First-principles data

At the HSE06 hybrid DFT level, Ga_Al near the a-Al2O3/a-InGa3Zn2O8 interface (interface 1, depth 0.2 Å into a-InGa3Zn2O8, 5 oxygen neighbors) (remark: one site in one model) shows a net spin moment of the cell at charge 0 of 0.00 μB, a minimum bond length at the Ga atom (Ga–O bond), charge state 0 of 1.812 Å and a Q(Ga) from IAO analysis, charge state 0 of 1.12 e.
At the r²SCAN+rVV10 level, polar orthorhombic (Pca21) ZrO2 with Er on 6.25% of the cation sites and compensating vacancies on 1.56% of the O sites ((111) film at -2% biaxial strain, one quasi-random Zr30Er2O63 cell, uniform polarization reversal through the tetragonal structure) shows a mean displacement of the anion sublattice relative to the cation sublattice of 0.547 Å and an effective charge of an anion over its travel of -1.98 e.
According to r2SCAN meta-GGA, interstitial carbon at an a-type threading edge dislocation (TED) in hexagonal SiC (P63mc) (polytype 4H, 1/3⟨11-20⟩(1-100) slip system, ξ = [0001], minimum-energy core among those found, linear defect density of 1 per 10.1 Å) (remark: this method missed its lab check in Si; may not be converged with the cell's size; a better reconstructed core would probably bind less; may include the metastable core's own relaxation) has a dislocation binding energy for a Fermi level 0.69 eV above the valence band maximum, positive if attractive of 8.01 eV and a dislocation binding energy for a Fermi level 1.38 eV above the valence band maximum, positive if attractive of 8.37 eV.
According to r²SCAN+rVV10//rev-vdW-DF2, the reaction Ir(CH2CHCH2)(CO)3* + O* → Ir(CH2CCH2)(CO)3* + OH* on Ir(211) precovered with 7.7 O per nm² (1.82 nm² cell) (remark: the same calculation in rev-vdW-DF2 missed its lab check on clean surfaces' barriers; the barrier may be too high, as the path starts above the reactants' lowest state; the clean surface was searched harder than the layer; the clean surface's cell may differ in width; the clean surface's value is doubtful) has a ΔEa,app (covered − clean), with gas-phase reference states of 4.03 eV.
At the HSE06 hybrid DFT level, an O vacancy with added 2 F near the interface of amorphous La2O3 on amorphous SiO2 (0.5 Å into the amorphous La2O3 from interface 1) (remark: one site in one model; one charge is only metastable; the glass itself may hold the carrier; this method missed its lab check) shows a 0/-1 CTL referenced to the VBM of amorphous La2O3 of 4.75 eV.
According to DD-PBE0 on r²SCAN geometries, an extra Cr atom in amorphous InGaZnO4 (charge +3, Fermi level at mid-gap, mean over cells' lowest sites) (remark: not checked against measurements; a learned potential made the glass) has a solution energy relative to a free Cr atom of -8.09 eV.
According to r²SCAN ΔSCF on r²SCAN+rVV10 geometries, a Hf atom (bonded to 3 N and 5 C, and to F of the surface) of intact adsorbed HfCp(NMe2)3 on a-HfO2 (6.7 F/nm²) (adsorption density 0.84 nm⁻²) (remark: not checked against measurements; one small patch, and a learned potential made the glass; the surface is metastable, as it has a lower form; less sure for a transition metal in a compound) has a Hf 4f7/2 BE shift vs. Hf bound to 3 N and 5 C in CpHf(NMe2)3 vapor of 1.63 eV, an initial-state part of the Hf 4f7/2 shift (relative to Hf bonded to 3 N and 5 C in gaseous HfCp(NMe2)3) of 2.57 eV and a final-state (screening) part of the Hf 4f7/2 shift (relative to Hf bonded to 3 N and 5 C in gaseous HfCp(NMe2)3) of -0.94 eV.
According to RPBE//rev-vdW-DF2, cyclo[C(CHC)CCHCHCH] adsorbed on Al-terminated Ni2Al3(10-11) (remark: the same calculation in rev-vdW-DF2 missed its lab check) has a formation energy referenced to gas-phase CH4 and H2 of 9.26 eV.
At the BEEF-vdW on rev-vdW-DF2 geometries level, an ordered monolayer of the carboxylic acid C11H5F17O2 (R-COOH → RCOO* + H*, R = 1H,1H,2H,2H-perfluorodecyl, H* on a surface anion) on clean hexagonal La2O3(0001) (2.99 molecules/nm², 2 per cell) (remark: not checked against measurements; includes a rearrangement of the surface) shows a reaction energy per molecule relative to the uncoated surface and gas-phase molecules (negative = favorable) of -2.43 eV.
At the DFT (PBEsol) level, the band of the Ru-C stretch of C bonded to O and Ru (mixed with the skeletal bend at C bonded to O and Ru; skeletal bend at Ru bonded to six C and O; one mode per cell) at the reacting site after the step Ru(chd)(CO)3 → Ru(chd)(CO)2* + CO (chd = 1,3-cyclohexadiene) on hydroxylated α-Al2O3(0001) surface with 15.3 bridging OH groups per nm² (lateral cell size 1.4 nm²) (remark: such values missed their lab check in r2SCAN+rVV10; the product may have lower forms) shows an ω_harm of 507 cm^-1.
According to r2SCAN meta-GGA, interstitial carbon (C_i) diffusion in hafnon (HfSiO4) (path: the lowest for long-range travel along one line, charge +4) (remark: a rival form or path lies close; not checked against measurements) has a migration barrier at a hydrostatic volumetric strain of -1.5% of 2.141 eV, a migration barrier at a hydrostatic volumetric strain of +1.5% of 2.105 eV, a migration barrier Em (ε_biaxial = -2%, (001) plane) of 2.148 eV, a migration barrier Em (ε_biaxial = +2%, (001) plane) of 2.098 eV, a diffusion barrier for the most favourable orientation under uniaxial [100] loading, strain -1% of 2.059 eV and a diffusion barrier for the most favourable orientation under uniaxial [100] loading, strain +1% of 2.040 eV.
At the r²SCAN on HSE06 geometries level, a complex of gallium-site zinc and gallium-site indium in wurtzite GaN (P63mc) (charge 0, spin 1/2, about Cs symmetry, nucleus: Zn with 4 N at 1.98 to 2.13 Å, part of the defect, 2.13 Å from the atom with the most spin) shows a ⁶⁷Zn electric quadrupole coupling e²qQ/h of 30.9 MHz and a net unpaired spin inside the atomic Voronoi polyhedron of 0.039 electrons.
At the PBEsol on HSE06 geometries level, a complex of silicon-site phosphorus and nitrogen-site carbon in sinoite (Si2N2O) (charge +1, spin 1/2, about C1 symmetry, nucleus: O with 1 P at 1.56 Å and 1 Si at 1.69 Å, 2.63 Å from the atom with the most spin) shows an isotropic hyperfine interaction with the oxygen-17 nucleus of -22.2 MHz, an A_dip(¹⁷O) (A∥ = A_iso + 2A_dip) of -6.00 MHz, a ¹⁷O quadrupole coupling constant of -6.87 MHz and a net unpaired spin inside the atomic Voronoi polyhedron of 0.037 electrons.
At the HSE06 ΔSCF on r²SCAN+rVV10 geometries level, a Cl atom (in ClHOSn; bonded to Sn) of the adsorbed product of the step O-SnCl3* + H2O → O-SnCl2(OH)* + HCl (earlier: SnCl4 binds at O-H and loses Cl as HCl) on hydroxylated w-ZnO(0001) with a bridging OH coverage of 5.6 nm⁻² (adsorption density 0.92 nm⁻²) (remark: its lab check passed, but had no case like this; the slab has an unscreened polarization field; the slab's own field lowers the top's lines by roughly 0.2 eV against the substrate's; the product may have lower forms; less sure, as electrons probably drifted into a level that the hole pulls down) shows a BE(Cl 2p3/2) relative to E_vac of the surface prior to adsorption (single-line experimental calibration) of 202.31 eV.
At the CCSD(T)//ωB97X-D3(BJ) level, the gas-phase ion-pair formation e⁻ + La(OMe)3 → La(OMe)2⁺ + OCH3⁻ + e⁻ (remark: not checked against measurements) shows a thermochemical threshold Eth(0 K) of 7.90 eV.
At the RPBE//rev-vdW-DF2 level, the loss of one H atom from adsorbed NH3 to the Rh(211) surface, leaving NH2* and H*, at a chlorine precoverage of 5.6 atoms per nm² (simulation cell of 1.07 nm² in the surface plane) (remark: the barrier may be too high, as the path starts above the reactants' lowest state; the layer rearranges into a higher form than its reference, and a lower one may exist) shows an activation energy (Ea) relative to the adsorbed reactant state of 1.83 eV, a reverse activation barrier from the separately adsorbed products of 1.02 eV and a ΔEa,app (covered − clean), with gas-phase reference states of 0.79 eV.
According to r²SCAN-D4//ωB97X-D3(BJ), the product complex of the gas-phase protolysis MoCp2Cl2 + HI → MoCp2ClI + HCl (singlet state) (remark: not checked against measurements) has a H − H(separated reactants) at 298 K of -52.4 kJ/mol.
At the PBEsol on HSE06 geometries level, N on O's site next to Ti on In's site in bixbyite In2O3 (Ia-3) (charge +1, spin 1/2, on the In site with 6 O at a mean 2.19 Å, about C1 symmetry, nucleus: Ti with 5 O at 1.90 to 2.19 Å and 1 N at 2.02 Å, part of the defect, 2.02 Å from the atom with the most spin) (remark: transition-metal guests' couplings missed their lab check; this charge is never the stable one) shows an isotropic hyperfine parameter a for ⁴⁷Ti of 3.41 MHz and an axial component of the ⁴⁷Ti hyperfine tensor, (A∥ − a_iso)/2 of 0.17 MHz.
At the HSE06 band edges on the r²SCAN+rVV10 line-up level, a shorted capacitor of wurtzite ZnO (0001) between N-ended ZrN(111) electrodes (8 cation planes thick, rock-salt ZrN strained to fit the film, abrupt single-domain model) (remark: this method missed its lab check; carriers spilled into the film in r2SCAN+rVV10, so barriers and fields reflect a pinned band edge, not the interface) shows a Schottky barrier for electrons ΦBn (P away from the contact) of 1.85 eV, an electron Schottky barrier height with polarization pointing toward the interface of 0.41 eV, a depth of the valence-band maximum below the electrode Fermi level (P away from the interface) of 0.71 eV and a hole injection barrier at the electrode to which the polarization points of 2.15 eV.
At the r2SCAN meta-GGA level, boron atom in an interstitial hole at the Σ5 (310)[001] symmetric tilt coincidence-site-lattice boundary in CsCl-structure RuAl (one impurity atom per 0.84 nm²) (remark: not checked against measurements) shows a solute-induced change in the work of separation per solute atom in the Rice-Wang model, lowest-energy site on either fracture surface (negative = embrittling) of 0.07 eV and a change in ideal work of separation per area, solute in its most stable free-surface site on either side of 0.01 J m⁻².
At the r2SCAN meta-GGA level, an In atom (bonded to 6 O; 2.62 Å from the defect) at an O vacancy (charge 0; the missing O was bonded to 2 In, 1 Ga and 1 Zn; nearest metals Zn at 1.6 Å, Ga at 1.7 Å, In at 2.4 Å, In at 2.6 Å and In at 3.5 Å) in In-Ga-Zn oxide (amorphous, 2:3:1 metal atomic ratio) (remark: such values missed their lab check, which had only other elements; a learned potential made the glass) shows a quadrupole coupling constant C_Q of ¹¹⁵In of 177 MHz and an EFG asymmetry parameter η of 0.47.
According to r2SCAN meta-GGA, an O atom (bonded to 2 In and 3 Zn; 2.72 Å from the defect) at an O vacancy holding two H (charge +2; as one H on metal and a hydroxyl; the missing O was bonded to 1 In and 2 Zn; nearest metals Zn at 1.9 Å, Zn at 2.0 Å, In at 2.2 Å, Zn at 2.7 Å and Zn at 3.1 Å) in In-Ga-Zn oxide (amorphous, 5:1:6 metal atomic ratio) (remark: such values missed their lab check; a learned potential made the glass) has a ¹⁷O NMR quadrupolar coupling parameter C_Q of 2.10 MHz and an EFG asymmetry parameter η of 0.60.
At the HSE06 hybrid DFT level, a complex of an oxygen vacancy and magnesium-site gallium in cubic MgO (Fm-3m) (charge 0, spin 1/2, about C4v symmetry, nucleus: O with 6 Mg at 2.10 to 2.11 Å, 4.51 Å from the atom with the most spin, mean of 4 alike) (remark: the sign means little, as η is near 1) shows a ¹⁷O quadrupole coupling constant of -0.18 MHz and an EFG asymmetry parameter η of 0.95.
According to r²SCAN ΔSCF, a Si atom (bonded to 4 O at 1.59 to 1.66 Å; 5.0 Å into the amorphous SiO2 from the electrode's outer plane) in a stack of Pt(111)/a-SiO2/Pt(111) (remark: atoms' shifts narrowly missed their lab check; one small model of the interface; the stack has a lower, rebuilt form; the shift's zero is unsure by a few tenths of an eV; the frozen core made Si's shifts 12% too large in test molecules) has a ΔBE(Si 2p) vs. the mean in amorphous SiO2 at 3–5.5 Å from the metal of 0.19 eV.